DFT results

IGZO (space group P2/m, #10), interstitial gallium (Ga_i), ordered-cation model, N↑ − N↓ equivalent to 0 μB at q = +3 and 1 μB at q = +2, q = +3 not in its lowest-energy configuration but a metastable one / HISS (remark: the same atoms are lower as another defect; one charge is never the lowest (negative U); such values missed their lab check) / reorganization energy in charge state +3, from the optimized geometry of charge state +2 1.30 eV / Huang–Rhys factor on the q = +3 potential energy surface, starting from the q = +2 structure 34 / effective phonon frequency ħΩ for charge state +3 in the +3/+2 configuration coordinate diagram 35 meV / effective phonon frequency ħΩ for charge state +2 in the +3/+2 configuration coordinate diagram 35 meV / emission FWHM at 0 K for hole capture in charge state +2 0.55 eV
4H-silicon carbide, interstitial tantalum (Ta_i), total spin moment of 0 μB in the +1 charge state and 1 μB in the 0 charge state / r²SCAN (remark: a lower electronic state was found; such values missed their lab check) / reorganization energy in charge state +1, from the optimized geometry of charge state 0 0.57 eV / Huang–Rhys factor on the q = +1 potential energy surface, starting from the q = 0 structure 21 / effective phonon frequency ħΩ for charge state +1 in the +1/0 configuration coordinate diagram 23 meV / reorganization energy in charge state 0, from the optimized geometry of charge state +1 0.43 eV / Huang–Rhys factor on the q = 0 potential energy surface, starting from the q = +1 structure 11 / effective phonon frequency ħΩ for charge state 0 in the +1/0 configuration coordinate diagram 33 meV
α-quartz silica (space group P3_221, #154), phosphorus on the silicon site (P_Si), total spin moment of 0 μB in the +1 charge state and 1 μB in the 0 charge state / DD-r2SCAN (remark: one charge is never the lowest (negative U); from an extrapolated curve; such values missed their lab check) / reorganization energy in charge state 0, from the optimized geometry of charge state +1 4.69 eV / Huang–Rhys factor on the q = 0 potential energy surface, starting from the q = +1 structure 100
diamond cubic Si (space group Fd-3m), C on Si's site next to a vacancy of Si, net spin 1 μB at charge +1 and 0 μB at charge 0 / HSE06 (remark: the spin is unsure; may be a broken-symmetry spin state; such values missed their lab check) / reorganization energy in charge state +1, from the optimized geometry of charge state 0 0.15 eV / Huang–Rhys factor on the q = +1 potential energy surface, starting from the q = 0 structure 13 / effective phonon frequency ħΩ for charge state +1 in the +1/0 configuration coordinate diagram 12 meV / reorganization energy in charge state 0, from the optimized geometry of charge state +1 0.22 eV / Huang–Rhys factor on the q = 0 potential energy surface, starting from the q = +1 structure 14 / effective phonon frequency ħΩ for charge state 0 in the +1/0 configuration coordinate diagram 15 meV
hexagonal gallium nitride, complex formed by boron on the gallium site and a gallium vacancy (B_Ga–V_Ga), total spin moment of 2 μB in the +1 charge state and 3 μB in the 0 charge state / HISS (remark: the same atoms are lower as another defect; may be a broken-symmetry spin state; the spin is unsure; such values missed their lab check) / reorganization energy in charge state +1, from the optimized geometry of charge state 0 0.71 eV / Huang–Rhys factor on the q = +1 potential energy surface, starting from the q = 0 structure 17 / effective phonon frequency ħΩ for charge state +1 in the +1/0 configuration coordinate diagram 36 meV / reorganization energy in charge state 0, from the optimized geometry of charge state +1 0.63 eV / Huang–Rhys factor on the q = 0 potential energy surface, starting from the q = +1 structure 15 / effective phonon frequency ħΩ for charge state 0 in the +1/0 configuration coordinate diagram 36 meV
monoclinic HfO2 (space group P21/c), C on O's site, on the O site with 3 Hf neighbours at a mean 2.08 Å, net spin 0 μB at charge +6 and 1 μB at charge +5 / HSE06 (remark: it has rearranged away from the named sites; one charge is never the lowest (negative U); an unsure charge correction; such values missed their lab check) / reorganization energy in charge state +6, from the optimized geometry of charge state +5 2.18 eV / Huang–Rhys factor on the q = +6 potential energy surface, starting from the q = +5 structure 54 / effective phonon frequency ħΩ for charge state +6 in the +6/+5 configuration coordinate diagram 38 meV / reorganization energy in charge state +5, from the optimized geometry of charge state +6 1.65 eV / Huang–Rhys factor on the q = +5 potential energy surface, starting from the q = +6 structure 37 / effective phonon frequency ħΩ for charge state +5 in the +6/+5 configuration coordinate diagram 40 meV
β-silicon nitride, titanium on the silicon site (Ti_Si), total spin moment of 1 μB in the -1 charge state and 2 μB in the -2 charge state / DD-r2SCAN (remark: such values missed their lab check) / reorganization energy in charge state -1, from the optimized geometry of charge state -2 0.82 eV / Huang–Rhys factor on the q = -1 potential energy surface, starting from the q = -2 structure 15 / effective phonon frequency ħΩ for charge state -1 in the -1/-2 configuration coordinate diagram 46 meV / reorganization energy in charge state -2, from the optimized geometry of charge state -1 0.78 eV / Huang–Rhys factor on the q = -2 potential energy surface, starting from the q = -1 structure 15 / effective phonon frequency ħΩ for charge state -2 in the -1/-2 configuration coordinate diagram 44 meV
C (space group Fd-3m), Mo on C's site, net spin 2 μB at charge 0 and 1 μB at charge -1 / HISS (remark: such values missed their lab check) / reorganization energy in charge state 0, from the optimized geometry of charge state -1 0.03 eV / Huang–Rhys factor on the q = 0 potential energy surface, starting from the q = -1 structure 0.32 / effective phonon frequency ħΩ for charge state 0 in the 0/-1 configuration coordinate diagram 84 meV / reorganization energy in charge state -1, from the optimized geometry of charge state 0 0.03 eV / Huang–Rhys factor on the q = -1 potential energy surface, starting from the q = 0 structure 0.32 / effective phonon frequency ħΩ for charge state -1 in the 0/-1 configuration coordinate diagram 85 meV
zinc-blende InP (space group F-43m), Li on In's site, net spin 0 μB at charge 0 and 1 μB at charge -1 / HISS (remark: such values missed their lab check) / reorganization energy in charge state -1, from the optimized geometry of charge state 0 1.99 eV
sapphire (alumina), bromine on the oxygen site (Br_O), N↑ − N↓ equivalent to 1 μB at q = +2 and 0 μB at q = +1, higher-lying local minimum at q = +1 / HSE06 (remark: one charge is never the lowest (negative U); such values missed their lab check) / reorganization energy in charge state +2, from the optimized geometry of charge state +1 1.08 eV / Huang–Rhys factor on the q = +2 potential energy surface, starting from the q = +1 structure 20 / effective phonon frequency ħΩ for charge state +2 in the +2/+1 configuration coordinate diagram 41 meV / reorganization energy in charge state +1, from the optimized geometry of charge state +2 1.34 eV / Huang–Rhys factor on the q = +1 potential energy surface, starting from the q = +2 structure 24 / effective phonon frequency ħΩ for charge state +1 in the +2/+1 configuration coordinate diagram 47 meV
β-Ga2O3 (space group C2/m), Tc at the Ga position, on Ga bonded to 4 O at 1.84 Å on average, magnetization 1 μB per cell at charge +3 and 2 μB per cell at charge +2, not the lowest-energy form at charge +2 / r²SCAN (remark: such values missed their lab check) / reorganization energy in charge state +3, from the optimized geometry of charge state +2 0.89 eV / Huang–Rhys factor on the q = +3 potential energy surface, starting from the q = +2 structure 20 / effective phonon frequency ħΩ for charge state +3 in the +3/+2 configuration coordinate diagram 36 meV / reorganization energy in charge state +2, from the optimized geometry of charge state +3 1.00 eV / Huang–Rhys factor on the q = +2 potential energy surface, starting from the q = +3 structure 22 / effective phonon frequency ħΩ for charge state +2 in the +3/+2 configuration coordinate diagram 38 meV
ordered Hf0.5Zr0.5O2 (space group Pc, #7), platinum on the hafnium site (Pt_Hf), N↑ − N↓ equivalent to 1 μB at q = -1 and 0 μB at q = -2, higher-lying local minimum at q = -1 / HSE06 (remark: such values missed their lab check) / reorganization energy in charge state -1, from the optimized geometry of charge state -2 1.07 eV / Huang–Rhys factor on the q = -1 potential energy surface, starting from the q = -2 structure 29 / effective phonon frequency ħΩ for charge state -1 in the -1/-2 configuration coordinate diagram 30 meV / reorganization energy in charge state -2, from the optimized geometry of charge state -1 1.31 eV / Huang–Rhys factor on the q = -2 potential energy surface, starting from the q = -1 structure 37 / effective phonon frequency ħΩ for charge state -2 in the -1/-2 configuration coordinate diagram 31 meV